Computed values

Within r2SCAN, a neutral vacancy on the gallium sublattice (V_Ga) (site 4 of 7) in Ga7AlAs7Sb in R3m (48-site supercell, all Δμ = 0 relative to the elemental phases) is found to have a defect formation enthalpy ΔH_f of 3.65 eV.